First-principles data

| Formula | Space group | Case | Method | Remark | Defect formation energy [eV] |
|---|---|---|---|---|---|
| Ta4Nb | I4/m | neutral Ta-on-Nb antisite, 25-atom cell, Nb-rich | r2SCAN+SOC | doubtful: it includes the strain energy of another functional's geometry | 0.0 |